Simulation summary

Na2Mg2Zr8In3N4 (P3m1)
functional: DFT (PBEsol)
net magnetization: 0.00 Bohr magnetons per atom

Zr2Si2Te3S4 (P-1)
functional: r²SCAN+rVV10
net magnetization: 0.00 Bohr magnetons per atom

LaMgNF2 (P4/mmm)
functional: DFT (r2SCAN)
net magnetization: 0.00 Bohr magnetons per atom

BaAuI (Pnma)
functional: r²SCAN+rVV10
net magnetization: 0.00 Bohr magnetons per atom

Y2HfN2 (P63/mmc)
functional: DFT (r2SCAN)
net magnetization: 0.00 Bohr magnetons per atom

ZrRe15O32 (C2)
functional: DFT (r2SCAN)
remark: the magnetic order is undecided
net magnetization: 0.00 Bohr magnetons per atom

Pa4SeS (P4/nmm)
functional: r²SCAN+D4
remark: the magnetic order is undecided
net magnetization: 0.00 Bohr magnetons per atom

SrLaAlTiO6 (I-4)
functional: DFT (r2SCAN)
net magnetization: 0.00 Bohr magnetons per atom

NaLi5MgTe4 (C2/c)
functional: optB86b-vdW
net magnetization: 0.00 Bohr magnetons per atom

CsTlMgSnO4 (P4/nmm)
functional: hybrid DFT (HSE06)
net magnetization: 0.00 Bohr magnetons per atom

W5Ni2Rh3Ir6 (Pm)
functional: DFT (r2SCAN)
net magnetization: 0.00 Bohr magnetons per atom

Cs12Mg11OsCl36 (P-31m)
functional: r²SCAN+rVV10
net magnetization: 0.00 Bohr magnetons per atom